## stannite copper manganese tin selenide (space group I-42m), under biaxial strain of +1% in the (001) plane
PBEsol results
magnetic moment per atom: 0.6 Bohr magnetons per atom

## Al3Fe4 (space group I4/mmm), under uniaxial strain of +4.5% in the [001] direction
PBEsol results
magnetic moment per atom: 1.0 Bohr magnetons per atom

## CdV2Te4 (space group C2/m)
HSE06 results
magnetic moment per atom: 0.6 Bohr magnetons per atom

## Na2MnSnS4 (space group I-4), +3% biaxial strain in the (001) plane, other dimensions held
r2SCAN results
magnetic moment per atom: 0.0 Bohr magnetons per atom